r2SCAN ΔSCF gives a Zn atom (with a share of the trapped electrons; neighbours O at 1.96, 1.99 and 2.08 Å; nearest metal Zn at 2.44 Å; 1.65 Å from the defect) at an O vacancy (charge 0; the missing O was bonded to 3 Zn; nearest metals Zn at 1.5 Å, Zn at 1.7 Å, Zn at 1.7 Å, Zn at 2.9 Å and Zn at 3.2 Å) in amorphous In-Zn-O with In:Zn = 1:2 (remark: not checked against measurements; a learned potential made the glass) a Zn 2p binding energy relative to the average for zinc in the defect-free film of 0.13 eV.

LAK ΔSCF on r2SCAN geometries predicts that a Zn atom (with a share of the trapped electrons; neighbours O at 2.01, 2.16 and 2.20 Å; nearest metal Zn at 2.39 Å; 2.74 Å from the defect) at interstitial H (charge -1; as a hydroxyl; nearest metals Zn at 2.3 Å, Zn at 2.5 Å, Ga at 2.6 Å, Ga at 2.6 Å and Zn at 2.7 Å) in amorphous In-Ga-Zn-O (In:Ga:Zn = 1:3:6) (remark: not checked against measurements; a learned potential made the glass; it may ionize in a larger cell; metals trap two of the electrons, and in HSE06 such forms are almost never as stable as charge +1; without the cell's charged background, about 0.2 eV higher per unit of positive charge) has a Zn 2p binding energy relative to the average for zinc in the defect-free film of -0.13 eV.